Calculations on HgPb₃S₂Te₂ [No. 123] with DFT-PBE yield a lattice parameter a of 4.313 Å, a unit-cell edge length c of 13.14 Å, a density of 7.755 g/cm3 and a mean NN distance of 3.032 Å.
With PBE+U, we obtain for LiGdGe2O6 [C2/c] a lattice parameter a of 10.39 Å, a b lattice parameter of 9.807 Å, a unit-cell edge length c of 5.761 Å and a conventional unit cell angle β of 110.7 deg.
Experiment gives unstrained SnS2 (berndtite, P-3m1) a density of 4.5 g/cm³ (synthetic). Calculations on SnS₂ (tin(IV) sulfide) [No. 227] (-0.8% strain applied along the [111] axis) with DFT-PBEsol yield a lattice parameter a of 10.34 Å, a density of 4.398 g/cm3, a mean NN distance of 2.569 Å, a shortest Sn–neighbor distance in the first coordination shell of 2.566 Å, a maximum first-shell Sn–neighbour separation r_max of 2.574 Å and an average transverse strain of 0.140 %.
Calculations on Ge₃In₆Ni₅Pr₇ [No. 174] with DFT-PBE yield a lattice parameter a of 11.49 Å and a unit-cell edge length c of 4.180 Å.
With DFT-PBE, we obtain for GaHgSb₂Zn [No. 10] (at a pressure of 2 GPa) a lattice parameter a of 4.339 Å, a b lattice parameter of 4.172 Å, a unit-cell edge length c of 7.278 Å, a density of 7.587 g/cm3, a mean NN distance of 2.839 Å and a shortest Ga–neighbor distance in the first coordination shell of 3.010 Å.
With DFT-PBEsol, we obtain for TiSiO₄ (titanium orthosilicate) [No. 65] a lattice parameter a of 6.239 Å, a b lattice parameter of 6.294 Å, a unit-cell edge length c of 2.786 Å, a density of 4.249 g/cm3, a mean NN distance of 1.826 Å and a shortest Ti–neighbor distance in the first coordination shell of 1.913 Å.
With DFT-PBEsol, we obtain for C₅Si₃ [No. 215] a lattice parameter a of 4.186 Å, a density of 3.267 g/cm3 and a mean NN distance of 1.735 Å.
Experimentally, BaZrO3 (cubic perovskite, Pm-3m) at ambient pressure has a density of 6.23 g/cm³ (theoretical density). Experimentally, BaZrO3 (perovskite, Pm-3m) at ambient pressure has a = 4.18 Å. With DFT-PBEsol, we obtain for cubic perovskite BZO (at a pressure of 4 GPa) a lattice parameter a of 4.148 Å, a density of 6.433 g/cm3, a mean NN distance of 2.246 Å and an average Zr-site bond length (6 nearest neighbors) of 2.074 Å.
With PBE+U, we obtain for BaCr2P4O14 [P-1] a lattice parameter a of 6.238 Å, a b lattice parameter of 6.288 Å and a unit-cell edge length c of 7.949 Å.
Calculations on Bi₂HfO₆Pb [No. 155] (at a pressure of 6 GPa) with DFT-r2SCAN yield a lattice parameter a of 6.102 Å, a unit-cell edge length c of 14.34 Å, a density of 9.694 g/cm3, a mean NN distance of 2.129 Å and an average Hf-site bond length (3 nearest neighbors) of 1.922 Å.
With DFT-PBE, we obtain for CdMgO₆Sn₂ [No. 146] (+1% biaxial strain parallel to (0001)) a lattice parameter a of 5.510 Å, a unit-cell edge length c of 14.53 Å, a density of 6.132 g/cm3, a mean NN distance of 2.104 Å, a shortest O–neighbor distance in the first coordination shell of 2.080 Å and a maximum first-shell O–neighbour separation r_max of 2.243 Å.
Calculations on PtSeTe [No. 156] (at a pressure of 1.5 GPa) with PBE+D3(BJ) yield a lattice parameter a of 3.911 Å, a unit-cell edge length c of 4.837 Å, a density of 10.41 g/cm3, a mean NN distance of 2.602 Å, a shortest Se–neighbor distance in the first coordination shell of 2.579 Å and a maximum first-shell Se–neighbour separation r_max of 2.579 Å.
With PBE+D3(BJ), we obtain for AuIPSb [No. 26] (at a pressure of 4 GPa) a lattice parameter a of 4.054 Å, a b lattice parameter of 4.986 Å, a unit-cell edge length c of 9.117 Å, a density of 8.589 g/cm3, a mean NN distance of 2.623 Å and a shortest Au–neighbor distance in the first coordination shell of 2.471 Å.
With DFT-PBEsol, we obtain for Cs2Ni3P2Cl2 [Fmm2] (at 2 GPa) a lattice parameter a of 5.984 Å, a b lattice parameter of 13.17 Å, a unit-cell edge length c of 10.21 Å, a density of 4.746 g/cm3, a mean NN distance of 2.458 Å and an average Cl-site bond length (3 nearest neighbors) of 2.287 Å.
With DFT-PBE, we obtain for Cd₃Cu₃P₄ [No. 111] (at a pressure of 6 GPa) a lattice parameter a of 5.732 Å, a unit-cell edge length c of 5.609 Å, a density of 5.873 g/cm3, a mean NN distance of 2.410 Å, a shortest Cu–neighbor distance in the first coordination shell of 2.313 Å and a maximum first-shell Cu–neighbour separation r_max of 2.315 Å.
Calculations on ordered Sn₀.₃₇₅Si₀.₆₂₅ [No. 160] (+0.8% biaxial strain parallel to (0001)) with DFT (LDA) yield a lattice parameter a of 4.149 Å, a unit-cell edge length c of 40.16 Å, a density of 4.131 g/cm3, a mean NN distance of 2.436 Å, a shortest Si–neighbor distance in the first coordination shell of 2.329 Å and a maximum first-shell Si–neighbour separation r_max of 2.586 Å.